Calculated properties

- Tl3ErV2O8 (space group P-3m1): PET-OMat-S (machine-learned potential) volume per atom 17.7 Å³ per atom
- Rh5RuAl6 (space group Cmmm): hybrid DFT (HSE06) volume per atom 13.0 Å³ per atom
- MgGa2SnO6 (space group R3): DFT (r2SCAN) harmonic average of the effective mass of holes over crystal directions 1.655 m0, median optical transition energy 10.29 eV
- Pb2Si3O8 (space group C2/m): vdW-DF (remark: doubtful: it includes the strain energy of another functional's geometry) formation energy from the elements -2.10 eV/atom
- NaBiSTe (space group R3m): DFT (PBEsol) formation energy from the elements -0.63 eV/atom
- MnAlGe (space group Pmmn), 90° spin spiral: HISS DOS within ~0.4 eV of EF 0.310 states/eV per atom, maximum local spin moment 3.541 μ_B; vs experiment: MnAlGe (Cu2Sb type, P4/nmm): ordered moment = 1.7 μB (for Mn, M(I) site)
- YSc4GaN6 (space group P2/m), under uniaxial strain of +4.5% in the [100] direction: DFT (r2SCAN) largest N–ligand distance in the first coordination shell 2.504 angstrom, mean strain normal to the load axis -0.770 %
- Ti2MnRh2AuGa2 (space group P-4m2): DFT (r2SCAN) bulk modulus 197 GPa
- GdY3Ga4O12 (space group Pm): SevenNet-0 (machine-learned potential) (remark: without LO-TO splitting) highest Γ-point phonon frequency 628 cm-1
- wurtzite CdS (space group P63mc), +2% biaxial strain in the (10-10) plane, other dimensions held: DFT (PBEsol) (remark: doubtful) one-third of the trace of the high-frequency dielectric tensor 6.395, direction-averaged n(0) 2.529; vs experiment: unstrained CdS (P63mc): electronic permittivity = 5.38, refractive index = 2.34 (single crystal, typical approximate value)
- MgAg5P (space group P4/mmm): DFT (PBEsol) DOS within ~0.2 eV of EF 0.333 states/eV per atom
- Nb8V (space group I4/mmm): r²SCAN-L DOS within ~0.2 eV of EF 1.522 states/eV per atom
- C2Sb2O6S2 (space group C2/c), under 6 GPa: r²SCAN+D3(BJ) density ρ 4.077 g cm⁻³, mean NN distance 1.538 angstrom, average first-shell bond length around the Sb site 2.064 angstrom
- Pt3NiS8 (space group R-3m): rev-vdW-DF2 formation energy from the elements -0.43 eV/atom
- TaCoNiAl5 (space group Pmm2): DFT (PBEsol) DOS within ~0.2 eV of EF 0.470 states/eV per atom, Hill-averaged shear modulus GH 82.90 GPa, Young's modulus (Voigt–Reuss–Hill average) 209.6 GPa, Poisson's ratio (Hill) 0.264, isotropic aggregate VP 6.290 km s⁻¹, aggregate shear-wave velocity VS 3.560 km s⁻¹
- Nb2RuPt3Si4 (space group P-4m2), under 15 GPa: DFT (PBEsol) volume per atom 14.3 Å³ per atom
- Pb3Ge12Si (space group R3m): SCAN (remark: doubtful: it includes the strain energy of another functional's geometry) formation energy from the elements 0.16 eV/atom
- ordered In0.1Ga0.1Al0.8As0.4P0.6 (space group Pm): PET-MAD-S 1.6 (machine-learned potential) lowest q = 0 optical phonon frequency ν_opt (minus sign if imaginary) 51.01 cm-1
- BaLa4Y4 (space group I4/mmm): SevenNet-0 (machine-learned potential) bulk modulus 27 GPa
- MoRu3Co2 (space group P-6m2): DFT (PBEsol) magnetization M 0.38 μB/atom
- Ti3AlN2 (space group P63/mmc): HSEsol DOS within ~0.4 eV of EF 0.349 states/eV per atom, Hill-averaged shear modulus GH 121.5 GPa, Young's modulus (Voigt–Reuss–Hill average) 305.7 GPa, elastic constant C11 372.5 GPa, elastic constant C12 131.2 GPa, elastic constant C13 127.8 GPa
- La2Pd4Pt2Ga (space group C2/m): WC DOS within ~0.2 eV of EF 0.384 states/eV per atom
- Fe4Co2PtNi3 (space group Amm2), at 3 GPa: PET-OMat-S (machine-learned potential) volume per atom 11.5 Å³ per atom
- Zn4BiSe2Cl (space group I4/mmm): rSCAN DOS within ~0.2 eV of EF 0.311 states/eV per atom